DFT results

amorphous In-Ga-Zn-O (In:Ga:Zn = 1:3:2), O atom (bonded to 2 Ga and 1 Zn; 2.84 Å from the defect) at interstitial H (charge +1; as a hydroxyl; nearest metals Zn at 2.2 Å, Zn at 2.4 Å, Ga at 2.4 Å, Zn at 2.5 Å and Zn at 2.5 Å) by r2SCAN (remark: not checked against measurements; a learned potential made the glass; without the cell's charged background, about 0.2 eV higher per unit of positive charge; with the core hole its sign may differ) → initial-state chemical shift of the O 1s binding energy from its mean in the defect-free film 0.26 eV, initial-state O 1s core-level shift (CLS) from the same atom's binding energy in the pristine structure -0.09 eV
low-density amorphous InGaZnO4 (5.53 g/cm³), O atom (bonded to 2 In and 1 Zn; 2.47 Å from the defect) at an O vacancy holding one H (charge -1; as H on metal; the missing O was bonded to 3 In and 1 Zn; nearest metals In at 1.7 Å, Zn at 2.0 Å, In at 2.5 Å, In at 2.7 Å and In at 2.8 Å) by r2SCAN (remark: not checked against measurements; a learned potential made the glass; it may ionize in a larger cell; metals trap two of the electrons, and in HSE06 such forms are almost never as stable as charge +1; without the cell's charged background, about 0.2 eV higher per unit of positive charge; with the core hole its sign may differ) → initial-state chemical shift of the O 1s binding energy from its mean in the defect-free film -0.64 eV, initial-state O 1s core-level shift (CLS) from the same atom's binding energy in the pristine structure -0.46 eV
amorphous In-Ga-Zn-O (In:Ga:Zn = 2:1:3), O atom (bonded to 2 In, 1 Ga and 1 Zn; 3.12 Å from the defect) at interstitial H (charge +1; as a hydroxyl; nearest metals Ga at 2.4 Å, In at 2.6 Å, In at 2.7 Å, In at 2.8 Å and In at 3.1 Å) by r2SCAN (remark: not checked against measurements; a learned potential made the glass; without the cell's charged background, about 0.2 eV higher per unit of positive charge; with the core hole its sign may differ) → initial-state chemical shift of the O 1s binding energy from its mean in the defect-free film 0.66 eV, initial-state O 1s core-level shift (CLS) from the same atom's binding energy in the pristine structure 0.18 eV
amorphous In-Ga-Zn-O (In:Ga:Zn = 2:2:1), O atom (bonded to 2 In and 1 Ga; 3.54 Å from the defect) at interstitial H (charge -1; as a hydroxyl; nearest metals In at 2.5 Å, Zn at 2.5 Å, In at 2.9 Å, Zn at 3.0 Å and In at 3.2 Å) by r2SCAN (remark: not checked against measurements; a learned potential made the glass; metals trap two of the electrons, and in HSE06 such forms are almost never as stable as charge +1; includes a lasting rearrangement of the glass; without the cell's charged background, about 0.2 eV higher per unit of positive charge; with the core hole its sign may differ) → initial-state chemical shift of the O 1s binding energy from its mean in the defect-free film -0.60 eV, initial-state O 1s core-level shift (CLS) from the same atom's binding energy in the pristine structure -0.45 eV
amorphous ternary oxide containing indium and zinc in a mole ratio of 1 to 1, O atom (bonded to 3 In; 3.77 Å from the defect) at an O vacancy (charge +2; the missing O was bonded to 4 In; nearest metals In at 2.3 Å, In at 2.3 Å, In at 2.3 Å, In at 2.5 Å and In at 3.3 Å) by r2SCAN (remark: not checked against measurements; a learned potential made the glass; the structure isn't a minimum in HSE06; includes a lasting rearrangement of the glass; without the cell's charged background, about 0.2 eV higher per unit of positive charge; with the core hole its sign may differ) → initial-state chemical shift of the O 1s binding energy from its mean in the defect-free film -0.49 eV, initial-state O 1s core-level shift (CLS) from the same atom's binding energy in the pristine structure -0.06 eV
amorphous In-Ga-Zn-O (In:Ga:Zn = 3:1:1), O atom (bonded to 2 In, 1 Ga and 1 Zn; 3.92 Å from the defect) at interstitial H (charge +1; as a hydroxyl; nearest metals In at 2.6 Å, In at 2.6 Å, In at 3.0 Å, Ga at 3.2 Å and In at 3.8 Å) by r2SCAN (remark: not checked against measurements; a learned potential made the glass; without the cell's charged background, about 0.2 eV higher per unit of positive charge; with the core hole its sign may differ) → initial-state chemical shift of the O 1s binding energy from its mean in the defect-free film 0.19 eV, initial-state O 1s core-level shift (CLS) from the same atom's binding energy in the pristine structure 0.02 eV
amorphous In-Ga-Zn-O (In:Ga:Zn = 3:2:1), O atom (bonded to 2 In and 1 Ga; 3.82 Å from the defect) at an O vacancy (charge +2; the missing O was bonded to 2 In, 1 Ga and 1 Zn; nearest metals Zn at 2.5 Å, In at 2.8 Å, Ga at 2.8 Å, In at 3.3 Å and In at 3.5 Å) by r2SCAN (remark: not checked against measurements; a learned potential made the glass; includes a lasting rearrangement of the glass; without the cell's charged background, about 0.2 eV higher per unit of positive charge; with the core hole its sign may differ) → initial-state chemical shift of the O 1s binding energy from its mean in the defect-free film 0.62 eV, initial-state O 1s core-level shift (CLS) from the same atom's binding energy in the pristine structure 0.08 eV
amorphous In-Ga-Zn-O (In:Ga:Zn = 4:1:1), O atom (neighbours In at 2.06 Å (which has 6 O), In at 2.07 Å (5 O), In at 2.18 Å (6 O)), no defects, quench #1 by r2SCAN (remark: not checked against measurements; a learned potential made the glass) → initial-state chemical shift of the O 1s binding energy from its mean in the defect-free film -0.06 eV
amorphous In-Ga-Zn-O (In:Ga:Zn = 3:1:2), O atom (bonded to 1 In, 2 Ga and 1 Zn; 3.15 Å from the defect) at an O vacancy (charge 0; the missing O was bonded to 2 In and 1 Ga; nearest metals In at 1.7 Å, In at 2.3 Å, Ga at 2.4 Å, Ga at 3.1 Å and Zn at 3.5 Å) by r2SCAN (remark: not checked against measurements; a learned potential made the glass; it may ionize in a larger cell; with the core hole its sign may differ) → initial-state chemical shift of the O 1s binding energy from its mean in the defect-free film 0.02 eV, initial-state O 1s core-level shift (CLS) from the same atom's binding energy in the pristine structure 0.28 eV
amorphous In-Ga-Zn-O (In:Ga:Zn = 1:1:2), O atom (bonded to 1 In, 1 Ga and 2 Zn; 3.96 Å from the defect) at an O vacancy (charge +2; the missing O was bonded to 1 In, 1 Ga and 2 Zn; nearest metals Zn at 1.7 Å, In at 2.3 Å, Ga at 2.5 Å, Zn at 3.1 Å and Zn at 3.3 Å) by r2SCAN (remark: not checked against measurements; a learned potential made the glass; includes a lasting rearrangement of the glass; without the cell's charged background, about 0.2 eV higher per unit of positive charge; with the core hole its sign may differ) → initial-state chemical shift of the O 1s binding energy from its mean in the defect-free film -0.01 eV, initial-state O 1s core-level shift (CLS) from the same atom's binding energy in the pristine structure 0.10 eV
amorphous In-Zn oxide (In:Zn = 5:1), O atom (bonded to 4 In; 2.39 Å from the defect) at an O vacancy holding one H (charge +1; as H on metal; the missing O was bonded to 4 In; nearest metals In at 2.2 Å, In at 2.3 Å, In at 2.5 Å, In at 2.7 Å and Zn at 2.9 Å) by r2SCAN (remark: not checked against measurements; a learned potential made the glass; without the cell's charged background, about 0.2 eV higher per unit of positive charge; with the core hole its sign may differ) → initial-state chemical shift of the O 1s binding energy from its mean in the defect-free film 0.31 eV, initial-state O 1s core-level shift (CLS) from the same atom's binding energy in the pristine structure -0.32 eV
amorphous In-Ga-Zn-O (In:Ga:Zn = 5:1:6), O atom (bonded to 2 In and 1 Zn; to 2 In and 2 Zn without the defect; 3.75 Å from the defect) at an O vacancy holding one H (charge +1; as H on metal; the missing O was bonded to 2 In and 2 Zn; nearest metals Zn at 2.0 Å, In at 2.2 Å, Zn at 2.2 Å, In at 2.3 Å and Ga at 3.7 Å) by r2SCAN (remark: not checked against measurements; a learned potential made the glass; without the cell's charged background, about 0.2 eV higher per unit of positive charge; with the core hole its sign may differ) → initial-state chemical shift of the O 1s binding energy from its mean in the defect-free film -0.04 eV, initial-state O 1s core-level shift (CLS) from the same atom's binding energy in the pristine structure 0.11 eV